First-principles data

| crystal | symmetry | experiment | functional | theoretical band gap [eV] |
|---|---|---|---|---|
| SnAg2Te3 | No. 44 | SnAg2Te3 (phase not stated): band gap = 0.08 eV (electrical) | DFT-HSE06 | 0.00 |